Simulation summary

Calculations on tantalum(III) nitride (space group #225) (tensile loading in the [110] direction, uniaxial stress state) with DFT (r2SCAN) (remark: in r2SCAN the structure is unstable, or nearly so, even before it's strained) yield a Ta-N bond length (most elongated bond of this type) under a tensile strain of 0% of 2.198 Å, a Ta-N bond length (most elongated bond of this type) under a tensile strain of 1% of 2.200 Å, a Ta-N bond length (most elongated bond of this type) under a tensile strain of 2.5% of 2.206 Å, a Ta-N bond length (most elongated bond of this type) under a tensile strain of 5% of 2.217 Å, a Ta-N bond length (most elongated bond of this type) under a tensile strain of 6.2% of 2.223 Å and a Ta-N bond length (most elongated bond of this type) under a tensile strain of 6.9% of 2.226 Å.